trigonal Pt<sub>2</sub>Pb<sub>3</sub> (P-3m1, #164) by HSE → computed band-gap energy 0.0 eV
tetragonal Hf<sub>2</sub>NiRh (P4/mmm, #123) by PET-OMat-S (machine-learned potential) (remark: without LO-TO splitting) → maximum zone-center phonon frequency (no LO-TO splitting) 159 cm⁻¹
monoclinic AgCd<sub>2</sub>GaS<sub>2</sub>Se<sub>2</sub> (Cm, #8) by GGA-PBEsol → volume per atom 24 Å3/atom
trigonal TaRu<sub>2</sub>P<sub>2</sub> (P-3m1, #164) by r²SCAN → DOS near E<sub>F</sub> (about ±0.2 eV) 0.639 states/eV per atom
monoclinic W<sub>5</sub>Mo<sub>7</sub> (P2/m, #10) by WC (remark: doubtful) → DOS near E<sub>F</sub> (about ±0.4 eV) 0.564 states/eV per atom
hexagonal InGaSSe (P6<sub>3</sub>mc, #186) by MACE-MPA-0+D3(BJ) (machine-learned potential) → ΔH<sub>f</sub> -0.6 eV/atom
tetragonal Hf<sub>4</sub>Ru<sub>5</sub>In (P4/mmm, #123) by r²SCAN → volume per atom 17 Å3/atom
monoclinic In<sub>3</sub>GaP<sub>2</sub>Sb<sub>2</sub> (Pm, #6) by GGA-PBEsol → volume per atom 28 Å3/atom
rhombohedral Al<sub>6</sub>BSb<sub>7</sub> (R3m, #160) by r²SCAN → DOS near E<sub>F</sub> (about ±0.4 eV) 0.057 states/eV per atom
KAgCdS2 (P2/c) by HSE → ΔH<sub>f</sub> -0.7 eV/atom
trigonal CaSn<sub>2</sub>Te<sub>3</sub> (P-3m1, #164), (0001) biaxial strain, ε<sub>∥</sub> = +2%, ε<sub>⊥</sub> = 0 by r²SCAN → hole effective mass (harmonic mean over directions) 0.153 m0, energy difference ΔE with respect to the unstrained lattice 7.321 meV per atom, average in-plane stress (tensile positive) 1.746 GPa
Pb3BeSSe3 (Cm) by HSE → crystallographic density D<sub>x</sub> 6.672 g/cm^3, average nearest-neighbor distance ⟨d<sub>NN</sub>⟩ 2.508 angstrom, unit-cell edge length a 16.34 angstrom, lattice parameter b 4.015 angstrom, unit cell dimension c 7.158 angstrom, β (conventional cell) 107.5 deg
hexagonal Y<sub>3</sub>Sc<sub>3</sub>RhPbSi (P-6, #174), -3.6% (0001) biaxial strain by GGA-PBEsol (remark: doubtful: the average over energy may be far from the value at the Fermi level itself, and can even change the other way) → DOS near E<sub>F</sub> (about ±0.2 eV) 1.027 states/eV per atom
tetragonal Pd<sub>2</sub>Pt<sub>2</sub>Al (I4/mmm, #139) by SCAN+rVV10 → computed band-gap energy 0.0 eV
orthorhombic IrPtRh<sub>4</sub>Ni<sub>2</sub>Al<sub>8</sub> (Imm2, #44) by PET-OMat-S (machine-learned potential) → ΔH<sub>f</sub> -0.9 eV/atom
orthorhombic TaCu<sub>3</sub> (Pmmn, #59) by EAM (force field) (remark: doubtful: it relaxed to a cell whose proportions differ from the given one's by over 8%) → Debye temperature from elastic constants 313.9 K